| Compound | Case | Theory | Result |
|---|---|---|---|
| bare α-Al2O3(0001) | recoil ejection of O from the surface, kick 25° from the outward normal at a random open azimuth to the O atom, which has 3 O-Al bonds to the surface and lies 0.14 Å below the highest atom, 1.37 nm² cell at 0 K, one trajectory after a recoil of 14.09 eV | r²SCAN molecular dynamics | instantaneous Ek of O in the surface-normal direction at 4.92 fs 10.44 eV; instantaneous Ek of O in the surface-normal direction at 9.47 fs 8.63 eV; instantaneous Ek of O in the surface-normal direction at 14.58 fs 6.39 eV; instantaneous Ek of O in the surface-normal direction at 20.47 fs 4.76 eV; instantaneous Ek of O in the surface-normal direction at 28.18 fs 3.68 eV; instantaneous Ek of O in the surface-normal direction at 35.47 fs 2.80 eV |
| bare anatase TiO2(101) | recoil ejection of O from the surface, kick along the outward normal to the O atom, which has 3 O-Ti bonds to the surface and lies 0.64 Å below the highest atom, 1.16 nm² cell at 0 K, one trajectory after a recoil of 10.32 eV | r²SCAN molecular dynamics | instantaneous Ek of O in the surface-normal direction at 59.15 fs 0.93 eV |
| initially bare TiN(100), then modified (N replaced by O: 2.8 per nm²) | recoil ejection of O from the surface, kick along the outward normal to the O atom, which has 5 O-Ti bonds to the surface and lies 0.14 Å below the highest atom, 0.71 nm² cell at 0 K, one trajectory after a recoil of 9.485 eV | r²SCAN molecular dynamics | instantaneous Ek of O in the surface-normal direction at 5.09 fs 8.95 eV; instantaneous Ek of O in the surface-normal direction at 10.43 fs 7.72 eV; instantaneous Ek of O in the surface-normal direction at 15.27 fs 6.27 eV; instantaneous Ek of O in the surface-normal direction at 21.95 fs 4.34 eV; instantaneous Ek of O in the surface-normal direction at 30.11 fs 2.84 eV; instantaneous Ek of O in the surface-normal direction at 38.32 fs 2.06 eV |